Simulation summary

Q: What does HSE06 hybrid DFT give for substitutional C on the O site near the a-SiO2/a-InGaZnO4 interface, model 2 (2.0 Å deep in a-InGaZnO4, measured from interface 1) (remark: one site in one model; one charge is only metastable; the glass itself may hold the carrier; includes a wider rearrangement of the stack; an unsure charge correction; this method missed its lab check)?
A: The (+4/+3) charge transition level above the a-InGaZnO4 VBM is 2.89 eV and the (+4/+1) charge transition level above the a-InGaZnO4 VBM is 2.63 eV.